rev-vdW-DF2//r2SCAN+rVV10 run on hydroxylated α-Al2O3(0001) with 15.3 bridging OH/nm², reaction O-H* + VCl4 → O-VCl3* + HCl (first ligand exchange), surface supercell of 1.37 nm² (remark: not checked against measurements) finished: energy of the separated products relative to the separated reactants, at the best site found = -1.24 eV
DFT-HSE06 run on monoclinic ZrO2, substitutional Ti on the Zr site next to substitutional La on the Zr site, charge -2, spin 1/2, about C1 symmetry, nucleus: O with 3 Zr at 2.14 to 2.25 Å and 1 Ti at 2.17 Å, 2.17 Å from the atom with the most spin finished: ¹⁷O isotropic hyperfine coupling constant = 2.38 MHz, uniaxial hyperfine constant b of the oxygen-17 nucleus (A∥ = a + 2b) = -2.25 MHz, ¹⁷O quadrupolar coupling constant CQ = -0.53 MHz, asymmetry parameter η = 0.74, Voronoi spin population of the atom = 0.019 electrons, PAW-sphere p spin population of the atom = 0.003 electrons